crystal	system	method	remark	removal energy at the easiest site found, with any ligands taken from the surface [eV]
Cl adsorbed on clean RuAl(110), coverage 12.0 nm⁻²	removal of one surface atom as AlCl3(g), surface area of 1.00 nm² per cell	RPBE//r²SCAN+rVV10	not checked against measurements; a rebuilt layer, which a real surface needn't reach; an upper bound; r2SCAN+rVV10's magnetism here may be an artefact	0.18
F-substituted α-quartz SiO2(0001) (2.8 O nm⁻² removed from the clean siloxane surface, 2 F added per O removed)	removal of one surface atom as SiF4(g), surface area of 1.44 nm² per cell	rev-vdW-DF2//r²SCAN+rVV10	not checked against measurements; a rebuilt layer, which a real surface needn't reach; an upper bound	1.31